[DD-RSH-CAM] tetragonal lead titanate, Cd_Pb center: distance from the Cd atom to its nearest neighbour, O (charge 0) = 2.36 Å, displacement of the Cd atom from the lattice site (charge 0) = 0.18 Å